First-principles data

HSE06 predicts that Sn2MoO6 (P42/mnm) has a calculated minimum direct energy gap of 1.91 eV and a density of 6.71 g/cm³. an optimally tuned hybrid gives ScAlN2 (Pna21) a calculated bandgap energy of 4.66 eV.